bare Mo(110) versus amorphous Ta2O5 with 4.7 OH per nm², initial uptake of MoO2Cl2 after the inhibitor aniline (100 Pa; a full layer wherever it stays), precursor at 10 Pa
functional: transition-state theory on optB88-vdW//r²SCAN+rVV10 (no better than guessing on published processes)
remark: r2SCAN+rVV10 missed its lab check on sticking probabilities; first steps on ideal surfaces, not a film's selectivity; one patch of a glass that a learned potential made; the limits are for a further step that takes 1 s or no time; the slab has a lower form; this approach missed its lab check on selectivity; uptake on Mo(110) may be too high
minimum log10 ratio of the uptake rate on Mo(110) to that on Ta2O5 at 250 °C: 3.7
minimum log10 ratio of the uptake rate on Mo(110) to that on Ta2O5 at 400 °C: 3.0
minimum log10 ratio of the uptake rate on Mo(110) to that on Ta2O5 at 550 °C: 2.6
orders of magnitude by which uptake on Mo(110) is faster than on Ta2O5 at 250 °C, upper limit: 20.4
orders of magnitude by which uptake on Mo(110) is faster than on Ta2O5 at 400 °C, upper limit: 19.0
orders of magnitude by which uptake on Mo(110) is faster than on Ta2O5 at 550 °C, upper limit: 18.1